First-principles data

PET-OMat-S (machine-learned potential) run on TiZrC₂ (R-3m, #166) finished: volume per atom = 12 Å3/atom
DFT-HSE06 run on LaCrCl3F3 (Fmm2) finished: volume per atom = 25 Å3/atom
SevenNet-l3i5 (machine-learned potential) run on Nb₃Ta₅Si₆ (Amm2, #38) finished: volume per atom = 16 Å3/atom
PET-MAD-S 1.6 (machine-learned potential) run on Li2SnF6 (C2/m) finished: volume per atom = 11 Å3/atom